Within HSE06 hybrid DFT, Rh₂V₃Ta₃(101̄0) in No. 155 (6.0 Å thin film) is found to have a density of states N(E) averaged over approximately E_F ± 0.2 eV of 0.661 states/eV per atom.
SnFrAs in No. 186 was studied in DFT (PBEsol), where its θ_D from the mean sound velocity equals 157.2 K.
Within mTASK, WNbSe₃Te in No. 156 is found to have a density of states N(E) averaged over approximately E_F ± 0.4 eV of 0.431 states/eV per atom.
Within DFT (PBEsol), a neutral platinum-on-copper antisite defect (Pt_{Cu}) (site 1 of 2) in ZnCu₆Pt in No. 123 (32 atoms per supercell, pure elements as reference) is found to have an E_form of -0.25 eV.
Within HSE06 hybrid DFT, a neutral N vacancy (site 2 of 2) in MoNCl3 in P-1 (40-atom cell) (remark: doubtful: the result may have an error that comes from the set-up or the analysis) is found to have a maximum local spin moment of 0.897 μB.
A neutral antimony-on-sulfur antisite defect (Sb_{S}) in SbSBr in No. 12 (periodic cell with 36 atoms) was studied in r2SCAN meta-GGA, where its total magnetic moment per cell equals 1 μB and its maximum local spin moment equals 0.229 μB.
Oxygen incorporated on the nitrogen sublattice (O_{N}) in Zr₄ScN₄ in No. 87 (1-in-16 replacement) was studied in r2SCAN meta-GGA, where its lattice parameter a equals 7.260 Å, its lattice parameter c equals 4.572 Å, its average of the 6 shortest interatomic distances from the doping site equals 2.325 Å and its relative change in volume per atom equals -0.145 %.
CdPb₃S₄(100) in No. 44 (8.1 Å thin film) was studied in r2SCAN meta-GGA, where its surface energy equals 0.26 J m-2.
Within DFT (PBEsol), the neutral iron vacancy (V_{Fe}) (next to 3 Fe and 7 Ga) in Ga₇Fe₅Zr in No. 8 (26 atoms per supercell, pure elements as reference) is found to have an E_form of 1.26 eV.
A (100) thin film of CaRbSb (≈11-Å-thick layer) was studied in HSEsol, where its electron affinity χ equals 2.01 eV.
MnMg₂Br₆ in No. 162 was studied in r2SCAN+rVV10, where its Voigt–Reuss–Hill shear modulus equals 12.18 GPa, its E_Hill equals 30.78 GPa, its C11 equals 63.17 GPa, its C12 equals 18.48 GPa, its C13 equals 7.85 GPa and its C33 equals 24.55 GPa.
Within MACE-MPA-0 (machine-learned potential), CoCrTi₂ in No. 123 is found to have a bulk modulus B of 169 GPa.
Al₆NiCo₅ in No. 71 was studied in PET-OMat-S (machine-learned potential), where its atomic volume equals 11.7 Å^3/atom.
Within HSE03, a sheet of SrO4Cl2 is found to have an E_vac − E_VBM of 5.64 eV.
Ag4In4Te3Se5 in P1 was studied in PET-OMat-S (machine-learned potential), where its v_t (polycrystal) equals 1.542 km s⁻¹ and its θ_D from the mean sound velocity equals 164.0 K.
In experiments on undoped Tl2SiSe3 (phase not stated), the band gap is 2.1 eV. A neutral Se vacancy (site 2 of 3) in Tl2SiSe3 in P-1 (36-atom cell) was studied in HSE06 hybrid DFT, where its calculated largest gap near E_F equals 2.130 eV and its calculated energy gap between occupied and unoccupied states equals 2.130 eV.